Calculated properties

With hybrid DFT (HSE06), we obtain for a V_O–F complex near the Al2SiO5/GaN(0001) interface (amorphous Al2SiO5 on GaN(0001) (Ga face), interface no. 1, 0.8 Å from the interface into the Al2SiO5) (remark: one site in one model; a lower structure may be missing; not checked against measurements) a passivation energy referenced to molecular F2 (negative = exothermic, EF at mid-gap of GaN) of -4.47 eV and a defect passivation reaction energy from HF evolving 1/2 H2, exothermic negative, EF at midgap of GaN of -1.56 eV. Calculations on a •In≡P2O dangling bond with an added F, near the HfO2/InP(001) interface with In termination (in the InP layer, 1.0 Å from its lower cation-terminated (001) boundary with HfO2 (interface 2)) with DFT (r2SCAN) (remark: one site in one model; the site was built around H, so may be tight; a lower structure may be missing; not checked against measurements) yield a passivation energy referenced to molecular F2 (negative = exothermic, EF at mid-gap of InP) of -3.30 eV and a defect passivation reaction energy from HF evolving 1/2 H2, exothermic negative, EF at midgap of InP of -0.48 eV. With hybrid DFT (HSE06), we obtain for a (V_O + 2F) defect near the interface of orthorhombic Hf0.5Zr0.5O2(100) on an amorphous Al2O3 layer (0.0 Å into the a-Al2O3 from interface 1) (remark: one site in one model; a lower structure may be missing; not checked against measurements) an energy of the passivation reaction with F2 molecules (negative if exothermic), Fermi energy at mid-gap of o-phase Hf0.5Zr0.5O2 of -6.83 eV and a passivation reaction energy (negative if exothermic) from 2 HF, releasing H2 (Fermi level at mid-gap of orthorhombic Hf0.5Zr0.5O2) of -1.02 eV. Calculations on Sn substituting for In, with F added, near the a-HfO2/a-In2O3 interface (0.3 Å into the a-In2O3 from interface 1) with hybrid DFT (HSE06) (remark: one site in one model; includes a wider rearrangement of the stack; not checked against measurements) yield an E_reaction (passivation, F2 reservoir) at EF = E_midgap of amorphous In2O3, negative for exothermic of -1.75 eV and a defect passivation energy using HF precursor, 1/2 H2 released, mid-gap Fermi level of amorphous In2O3 (negative = energy released) of 1.15 eV.